Calculated properties

Fe₆PtNi in Fm3̄m, cubic, (110) in-plane biaxial strain of +2.25% by r2SCAN -> density of states within about 0.2 eV of the Fermi energy 0.796 states/eV per atom, spin polarisation in the vicinity of the Fermi level -67.99 %, max. atomic spin moment ms 2.911 Bohr magnetons
UCuSb₂ in P4/nmm, tetragonal by PBEsol+SOC -> density of states within about 0.2 eV of the Fermi energy 1.539 states/eV per atom, max. atomic spin moment ms 1.740 Bohr magnetons, highest atom-resolved orbital moment mL in absolute value 2.582 Bohr magnetons
Cu₂TeSe₆ in P3̄1m, trigonal, lattice parameters set to Pd₂TeSe₆ values by HSE06 (remark: doubtful) -> density of states within about 0.2 eV of the Fermi energy 0.536 states/eV per atom
Ta₄SnC₂As in P6̄m2, hexagonal, (0001) in-plane biaxial strain of +1.6% by r2SCAN -> density of states within about 0.2 eV of the Fermi energy 0.323 states/eV per atom, E_strain 5.806 meV/atom, half-trace of the in-plane stress tensor (compression negative) 4.262 GPa